DFT results

Sc2CS (space group R-3m); r²SCAN-L; electronic density of states near the Fermi level (within about 0.2 eV): 0.039 states/eV per atom
Ga5NAs4 (space group Imm2); PET-OMat-S (machine-learned potential) (remark: without LO-TO splitting); highest optical phonon frequency at Γ: 534 cm-1